Simulation summary

crystal, space group, case, functional, remark, result
cubic elemental silicon, Fd-3m, "beryllium replacing silicon at the Shockley partial of 90° character, Burgers vector 1/6⟨112⟩, line along ⟨110⟩, glide plane (111), core structure: glide set, with the single-period reconstruction, one defect per 15.4 Å of line", r²SCAN, not checked against measurements, "0/-1 charge-state transition energy at the dislocation core, referenced to the bulk valence band edge 0.44 eV; bulk defect level (0/-1) above Ev 0.10 eV; bulk defect level (-1/-2) above Ev 0.29 eV"
cubic gallium monophosphide, F-43m, "zinc on the gallium sublattice at the Ga-core 30° Shockley partial dislocation, Burgers vector 1/6⟨112⟩, line along ⟨110⟩, glide plane (111), core structure: glide set, with its core atoms paired along the line, one defect per 15.4 Å of line", HSE06 on r2SCAN geometries, "not checked against measurements; includes the potential of a charged line, which depends on the cell", "+1/-1 charge-state transition energy at the dislocation core, referenced to the bulk valence band edge 1.21 eV"
cubic aluminium arsenide, F-43m, "substitutional B on the Al site at the As-core undissociated 60° dislocation, Burgers vector 1/2⟨110⟩, line along ⟨110⟩, glide plane (111), core structure: glide set, with a 5/7 ring and a single period, one defect per 16.1 Å of line", r²SCAN, not checked against measurements, "+2/0 charge-state transition energy at the dislocation core, referenced to the bulk valence band edge 0.76 eV"
cubic carborundum, F-43m, "titanium on the silicon sublattice at the Si-core 90° Shockley partial dislocation, Burgers vector 1/6⟨112⟩, line along ⟨110⟩, glide plane (111), core structure: glide set, with the double-period reconstruction, one defect per 12.3 Å of line", r²SCAN, not checked against measurements, "+2/+1 charge-state transition energy at the dislocation core, referenced to the bulk valence band edge 0.71 eV; +1/0 charge-state transition energy at the dislocation core, referenced to the bulk valence band edge 0.75 eV"